DFT results

ordered AlP0.5As0.25Sb0.25 (#160) by DFT-r2SCAN (remark: without LO-TO splitting) -> highest phonon wavenumber at q = 0 (without LO–TO splitting) 453 cm-1
ordered ZnS0.5Te0.5 (#156), (11-20) biaxial strain, ε = +1.2% by DFT-r2SCAN (remark: without LO-TO splitting) -> highest phonon wavenumber at q = 0 (without LO–TO splitting) 321 cm-1
Ag2CuSbSe4 (#82) by PET-MAD-S 1.6 (machine-learned potential) (remark: without LO-TO splitting) -> highest phonon wavenumber at q = 0 (without LO–TO splitting) 212 cm-1
Cu2In (C2/c), +2.4% biaxial strain in the (010) plane, other dimensions held by CHGNet 0.3.0 (machine-learned potential) (remark: without LO-TO splitting) -> highest phonon wavenumber at q = 0 (without LO–TO splitting) 142 cm-1